DFT results

amorphous InGaZnO4 of low density (4.75 g/cm³), O atom (bonded to 2 In and 1 Ga; 2.79 Å from the defect) at interstitial H (charge -1; as H on metal; nearest metals Ga at 1.5 Å, In at 3.0 Å, Ga at 3.2 Å, Ga at 3.4 Å and Ga at 3.5 Å) by r2SCAN (remark: such values missed their lab check; a learned potential made the glass; usually not the lowest form at this charge) → quadrupole coupling C_Q of ¹⁷O 4.83 MHz, field-gradient asymmetry η 0.12
amorphous In-Ga-Zn oxide (In:Ga:Zn = 1:1:2), O atom (bonded to 1 Ga and 2 Zn at 1.84 to 1.94 Å) (the higher in coupling of 2 such), defect-free, quenched sample 6 by r²SCAN with semicore states (remark: such values missed their lab check; a learned potential made the glass) → quadrupole coupling C_Q of ¹⁷O 5.45 MHz